DFT results

crystal & space group & case & theory & result \\
\hline
V$_{3}$Zn$_{3}$Na$_{4}$O$_{12}$Cl & P-43n & - & DD-r²SCANH with spin-orbit coupling & calculated band gap 7.21 eV \\
Al$_{3}$CoO$_{6}$ & R3 & temperature: 300, grain: 20, mass of: Co, mass: 27.0 & Boltzmann equation in r²SCAN, with Co's mass set to 27 & coherence fraction κ$_{C}$/(κ$_{P}$ + κ$_{C}$) at 300 K from r2SCAN BTE calculations with one element's mass modified 0.87 %; four-phonon scattering fraction for heat-carrying modes at 300 K from the Boltzmann transport equation with r2SCAN and an altered atomic mass for one element 2.3 %; phonon mean free path at 50% cumulative lattice thermal conductivity at 300 K (BTE, r2SCAN, one element's mass changed) 65.7 nm; lattice thermal conductivity along the a axis at 300 K from the Boltzmann transport equation in r2SCAN with the atomic mass of one element changed 36.70 W/m·K; phonon thermal conductivity along the b axis at T = 300 K from r²SCAN Boltzmann transport calculations with the mass of one atomic species modified 36.70 W/m·K; c-axis lattice thermal conductivity at 300 K from the Boltzmann transport equation in r2SCAN with the atomic mass of one element altered 39.58 W/m·K \\
Be$_{5}$Si$_{2}$N$_{6}$ & P2$_{1}$2$_{1}$2 & - & HSE06 & calculated band gap 4.49 eV \\
BaPdF4 & I4/mcm & - & r²SCAN+rVV10 & volume per atom 17.0 Å^3/atom \\
ZnGaON & Pmc21 & - & Boltzmann equation in r²SCAN & fraction of the phonon thermal conductivity carried by interband tunneling at 300 K (r2SCAN BTE) 0.34 %; lattice thermal conductivity anisotropy ratio κ$_{max}$/κ$_{min}$ at 300 K (BTE, r2SCAN) 1.34; smallest principal value of the lattice thermal conductivity tensor at 300 K from the Boltzmann transport equation with r²SCAN 32.28 W/m·K; mean phonon Γ/ω at 300 K (r2SCAN BTE) 0.95 %; BTE-calculated mean phonon thermal conductivity κ$_{ph}$ at 300 K using the r²SCAN functional 38.24 W/m·K \\
YMoO3 & Pnma & - & r²SCAN+U & density ρ 6.25 g/cm³; energy above the lowest-energy combination of other phases -22 meV per atom \\
InScSe$_{2}$ & R-3m & temperature: 600, bands: hse06, doping: 19 & Boltzmann transport at a constant relaxation time (r²SCAN's bands fitted to HSE06's, with spin-orbit coupling) & CRTA Seebeck coefficient α at 600 K for 10¹⁹ cm⁻³ electron doping -443 μV/K; transport effective mass at an electron density of 10¹⁹ cm⁻³ and 600 K 0.73 m0; complexity factor at 600 K under 10¹⁹ cm⁻³ electron doping 3.5; (S²σ)_max for electron doping (CRTA, τ = 10 fs, T = 600 K) 45.3 μW/(cm K²); maximum n-type power factor along the best axis at 600 K (τ = 10 fs) 64.6 μW/(cm K²); n-type power factor anisotropy at 600 K (best-axis peak over worst-axis value at the same doping) 6.0 \\
PdSiSe & Pca2$_{1}$ & temperature: 900, bands: hse06, carriers: holes, doping: 19 & strained cells' stresses (r²SCAN+rVV10) & longitudinal elastic modulus (AMSET input) 205 GPa \\